First-principles data

monoclinic (P21/c) HfO2 with Ca on 3.12% of the cation sites and compensating vacancies on 1.56% of the O sites, clamped to the polar phase's (111) plane at +2% biaxial strain, in its own lowest orientation, one quasi-random Hf31CaO63 cell by r2SCAN+rVV10 => mean net Bader charge of Ca 1.57 e, mean net Bader charge of Hf 2.72 e, mean net Bader charge of O -1.36 e
antipolar o-HfO$_2$ (Pbca) with 3.12% Ca cation substitution compensated by 1.56% vacancies on the O sublattice, stress-free, Hf$_{31}$CaO$_{63}$ SQS supercell, one configuration by r2SCAN+rVV10 => mean net Bader charge of Ca 1.58 e, mean net Bader charge of Hf 2.73 e, mean net Bader charge of O -1.37 e
Hf$_{0.5}$Zr$_{0.5}$O$_2$ (polar orthorhombic Pca2₁) doped with Ca on 3.12% of the cation sublattice and charge-balanced by vacancies on 1.56% of O sites, (001) epitaxial film, +1% biaxial strain, alloy modeled by one Zr$_{16}$Hf$_{15}$CaO$_{63}$ SQS by r2SCAN+rVV10 => mean net Bader charge of Ca 1.58 e, mean net Bader charge of Hf 2.73 e, mean net Bader charge of Zr 2.69 e, mean net Bader charge of O -1.36 e
polar orthorhombic (Pca21) HfO2 with Ca on 6.25% of the cation sites and compensating vacancies on 3.12% of the O sites, (001) film at -2% biaxial strain, one quasi-random Hf30Ca2O62 cell by r2SCAN+rVV10 => mean net Bader charge of Ca 1.58 e, mean net Bader charge of Hf 2.72 e, mean net Bader charge of O -1.37 e
tetragonal (P42/nmc) phase of ZrO$_2$ doped with Ca on 3.12% of cation sites, with 1.56% of the O sites vacant for charge compensation, -1% biaxial strain relative to the polar phase's (111) plane, lowest-energy orientation for this phase, one Zr$_{31}$CaO$_{63}$ SQS cell by r2SCAN+rVV10 => mean net Bader charge of Ca 1.58 e, mean net Bader charge of Zr 2.69 e, mean net Bader charge of O -1.35 e
HfO$_2$:Ca,Mo (6.25 and 6.25 cat%, respectively) in the monoclinic P21/c phase, stress-free, Hf$_{28}$Ca$_2$Mo$_2$O$_{64}$ SQS supercell, one configuration by r2SCAN+rVV10 => mean net Bader charge of Ca 1.57 e, mean net Bader charge of Hf 2.72 e, mean net Bader charge of Mo 2.85 e, mean net Bader charge of O -1.33 e
tetragonal (P42/nmc) phase of HfO$_2$ doped with Ca on 9.38% of cation sites, with 4.69% of the O sites vacant for charge compensation, stress-free, Hf$_{29}$Ca$_3$O$_{61}$ SQS supercell, one configuration by r2SCAN+rVV10 (remark: the tetragonal cell is distorted, and is tetragonal only on average; nearer to cubic than to tetragonal) => mean net Bader charge of Ca 1.60 e, mean net Bader charge of Hf 2.73 e, mean net Bader charge of O -1.38 e
Hf$_{0.5}$Zr$_{0.5}$O$_2$ (polar orthorhombic Pca2₁) doped with Ca on 3.12% of the cation sublattice and charge-balanced by vacancies on 1.56% of O sites, stress-free, Zr$_{16}$Hf$_{15}$CaO$_{63}$ SQS supercell, one configuration by r2SCAN+rVV10 => mean net Bader charge of Ca 1.58 e, mean net Bader charge of Hf 2.73 e, mean net Bader charge of Zr 2.69 e, mean net Bader charge of O -1.36 e
ZrO$_2$:Ca,Mo (3.12 and 3.12 cat%, respectively) in the monoclinic P21/c phase, stress-free, Zr$_{30}$CaMoO$_{64}$ SQS supercell, one configuration by r2SCAN+rVV10 => mean net Bader charge of Ca 1.57 e, mean net Bader charge of Zr 2.68 e, mean net Bader charge of Mo 2.85 e, mean net Bader charge of O -1.33 e
tetragonal (P42/nmc) ZrO2 with Ca on 6.25% of the cation sites and W on 6.25% of the cation sites, stress-free, one quasi-random Zr28Ca2W2O64 cell by r2SCAN+rVV10 => mean net Bader charge of Ca 1.60 e, mean net Bader charge of Zr 2.69 e, mean net Bader charge of W 3.12 e, mean net Bader charge of O -1.33 e